cyclo-SiSiSi adsorbed on Mo(321) by RPBE//rev-vdW-DF2 (remark: the same calculation in rev-vdW-DF2 missed its lab check; an adsorbate's atoms are at most weakly bonded to each other) => formation energy w.r.t. SiH₄(g) + H₂(g) -2.86 eV
an isolated pair of neutral Ar and Tc atoms, lowest electronic state found, spin-unrestricted by scalar-relativistic MP2 (remark: unlike r2SCAN's) => net unpaired electron count at an internuclear distance of 0.35 Å 1, net unpaired electron count at an internuclear distance of 1.2 Å 1
reaction ReO₃(OH)(g) + e⁻ → ReO₃⁺(g) + OH(g) + 2e⁻ by PBE0-D3(BJ)//ωB97X-D3(BJ) (remark: not checked against measurements) => thermochemical threshold at 0 K 15.16 eV
amorphous 2:3:1 indium-gallium-zinc oxide, Ga atom (bonded to 4 O; 3.17 Å from the defect) at interstitial H (charge +1; as a hydroxyl; nearest metals Ga at 2.4 Å, In at 2.6 Å, In at 2.9 Å, Zn at 3.0 Å and Ga at 3.1 Å) by r2SCAN (remark: not checked against measurements; a learned potential made the glass; includes a lasting rearrangement of the glass; without the cell's charged background, about 0.2 eV higher per unit of positive charge; with the core hole its sign may differ) => initial-state chemical shift of the Ga 1s binding energy from its mean in the defect-free film 0.16 eV, initial-state Ga 1s core-level binding energy shift relative to the same atom in the defect-free structure -0.13 eV